a 6-atom Al cluster on α-cristobalite SiO2(101) with 4.9 F per nm², lowest form found, unreacted with the surface by rev-vdW-DF2 (remark: the same calculation in r2SCAN+rVV10 missed its lab check; rests on an intact structure that is metastable against reacting with the surface) -> binding energy per atom against isolated adatoms (positive if bound) 1.72 eV, energy to detach one atom as an isolated adatom 2.71 eV, energy per atom relative to the bulk metal 1.38 eV, binding energy per atom against free atoms (positive if bound) 1.97 eV, energy to split into adsorbed clusters of 4 and 2 atoms 3.70 eV, energy to split into adsorbed clusters of 3 and 3 atoms 3.51 eV
amorphous InGaZnO4 with a surface OH concentration of 6.9 × 10¹⁴ cm⁻², etch step *Ga + *OH + HI(g) → *Ga-I + H2O(g) (HI turning OH into H2O, with its I going to Ga), 1.16 nm² supercell by ωB97M-V//r2SCAN+rVV10 (remark: not checked against measurements; no saddle was found; one patch of a glass that a learned potential made; the barrier from the intact adsorbed state is unknown; the surface is metastable, as it has a lower form) -> overall barrier (largest rise from any state to a later one, desorption included) 0.65 eV